Calculated properties

Calculations on a neutral H interstitial in Pd in Fm-3m (27-atom cell, from the pure elements) with MACE-MPA-0 (machine-learned potential) yield an E$_{form}$ of -0.26 eV.